Calculated properties

According to DFT (PBE), Hf2Zr2Ni7Ge6 (space group Fmmm) has a mean density of states in a window of roughly ±0.4 eV centred on EF of 0.749 states/eV per atom and a Hf4Ni7Ge6–Zr4Ni7Ge6 mixing energy (Im-3m endmembers as reference) of -1.621 meV/atom.
According to DFT (PBEsol), Al at the Si position (site 2 of 5) in Si5C3Ge2 (space group Cm) (1 in 15) has a mean density of states in a window of roughly ±0.4 eV centred on EF of 0.184 states/eV per atom.
According to DFT-LDA, neutral W on the Al site (site 5 of 5) in ordered W0.5Mo0.5Al5 (space group P312) (36-atom cell) has a mean density of states in a window of roughly ±0.4 eV centred on EF of 0.257 states/eV per atom.
According to r2SCAN meta-GGA, Ga at the Si position (next to 1 Co, 3 Ni, 3 Si and 3 W) in Ni2Co2WSi7 (space group R3m) (14.3% Ga) has a mean density of states in a window of roughly ±0.4 eV centred on EF of 0.240 states/eV per atom.
According to DFT (PBE), GaScZr5Te2 (space group Amm2) has a mean density of states in a window of roughly ±0.4 eV centred on EF of 0.550 states/eV per atom.
According to r2SCAN+rVV10, C substituting for N (site 4 of 4) in Hf2Ti5N7 (space group C2/m) (14.3% C) has a mean density of states in a window of roughly ±0.4 eV centred on EF of 0.366 states/eV per atom.
According to DFT (PBE), Ag2Au3Pt5 (space group P1) (remark: doubtful) has a mean density of states in a window of roughly ±0.4 eV centred on EF of 0.713 states/eV per atom.
At the DFT (PBE) level, Al6Cu2Mo2Ta (space group Cm) shows a mean density of states in a window of roughly ±0.4 eV centred on EF of 0.473 states/eV per atom.
At the rev-vdW-DF2 level, a two-dimensional crystal of PtTiSe2Te2 shows a mean density of states in a window of roughly ±0.4 eV centred on EF of 0.418 states/eV per atom.
At the WC level, Si at the Ga position in ordered Ga0.5In0.5Sb (space group P3m1) (25% Si) shows a mean density of states in a window of roughly ±0.4 eV centred on EF of 0.195 states/eV per atom.
According to DFT (PBE), PdAs2 (space group Pa-3) has a mean density of states in a window of roughly ±0.4 eV centred on EF of 0.218 states/eV per atom.
At the AM05 level, Nb2Zr3HfN6 (space group P-6m2) shows a mean density of states in a window of roughly ±0.4 eV centred on EF of 0.355 states/eV per atom.
At the DFT (PBEsol) level, NiPdCoFe (space group Pmmm) shows a mean density of states in a window of roughly ±0.4 eV centred on EF of 0.818 states/eV per atom, a spin polarization ratio near the Fermi energy of -54.51 % and a largest atomic spin magnetic moment of 2.850 μ_B.
According to DFT (PBEsol), neutral Zr on the Hf site (site 1 of 3) in ZrHf5N6 (space group C2/m) (36-atom cell) has a mean density of states in a window of roughly ±0.4 eV centred on EF of 0.291 states/eV per atom.
According to DFT (PBEsol), Nb at the Ta position in AlTaTi2C2 (space group P63mc) (25% Nb) has a mean density of states in a window of roughly ±0.4 eV centred on EF of 0.327 states/eV per atom.
At the rSCAN level, BiInCa4 (space group P4mm) (remark: doubtful) shows a mean density of states in a window of roughly ±0.4 eV centred on EF of 0.636 states/eV per atom.